DFT results

- Ni at the Cu(111)/TaN(0001) coincidence interface with Ta-terminated WC-type TaN, A = 0.66 nm² per solute, coincidence lattice of 4:3 surface meshes, azimuthal rotation 30°, TaN strained by -0.6% and -0.6%: r2SCAN (remark: not checked against measurements; an idealized interface, with no sites tried inside the TaN) segregation energy at the most stable site, relative to a substitutional site in bulk Cu (negative = favorable segregation) -0.30 eV
- Co at the coincidence interface of Cu(111) with N-terminated wurtzite AlN(000-1), substituting on the most compressed Cu site, one solute atom per 0.72 nm², matched at 13:9 surface cells, rotated by 13.9°, AlN strained by -2.2% and -2.2%: r2SCAN (remark: not checked against measurements; an idealized interface, with no sites tried inside the AlN) ΔE$_{seg}$ (bulk Cu substitutional reference, negative = exothermic segregation) 0.08 eV
- Mo solute at the Σ9(221)[1-10] STGB in fcc Cu, area per solute atom of 0.77 nm²: r2SCAN (remark: this method missed its lab check) segregation energy at the most stable site, relative to a substitutional site in bulk Cu (negative = favorable segregation) -0.20 eV
- Ag at the Cu(111)/bcc Ta(110) coincidence interface, on the Cu site 3.1 Å from the interface, 1 solute atom per 0.78 nm², 14:10 surface cell match, 10.2° rotation, Ta strained by 3.1% and -2.7%: r2SCAN (remark: not checked against measurements; an idealized interface, with no sites tried inside the Ta) ΔE$_{seg}$ (bulk Cu substitutional reference, negative = exothermic segregation) -0.17 eV
- Pt at the Cu(111)/TiN(111) coincidence interface with N-terminated TiN, A = 0.66 nm² per solute, coincidence lattice of 4:3 surface meshes, azimuthal rotation 30°, TiN strained by -2.4% and -2.4%: r2SCAN (remark: not checked against measurements; an idealized interface, with no sites tried inside the TiN) segregation energy at the most stable site, relative to a substitutional site in bulk Cu (negative = favorable segregation) 0.01 eV
- Ti at the coincidence interface of Cu(111) with Si-terminated 3C-SiC(111), one solute atom per 0.72 nm², matched at 13:9 surface cells, rotated by 13.9°, SiC strained by -1.4% and -1.4%: PBEsol (remark: not checked against measurements; an idealized interface, with no sites tried inside the SiC) segregation energy at the most stable site, relative to a substitutional site in bulk Cu (negative = favorable segregation) -0.90 eV
- Co at the coincidence interface of Cu(111) with Ta-terminated trigonal Ta2N(0001), substituting for Cu 3.2 Å from the interface plane, one solute atom per 0.72 nm², matched at 13:9 surface cells, rotated by 13.9°, Ta2N strained by -1.2% and -1.2%: r2SCAN (remark: not checked against measurements; an idealized interface, with no sites tried inside the Ta2N) ΔE$_{seg}$ (bulk Cu substitutional reference, negative = exothermic segregation) -0.01 eV
- Ru at the Cu(111)/bilayer graphene coincidence interface, substituting on the most compressed Cu site, one solute atom per 0.66 nm², matched at 12:13 surface cells, rotated by 16.1°, graphene strained by -1.5% and -1.5%: r²SCAN+rVV10 (remark: not checked against measurements; an idealized interface, with no sites tried inside the graphene) ΔE$_{seg}$ (bulk Cu substitutional reference, negative = exothermic segregation) 0.15 eV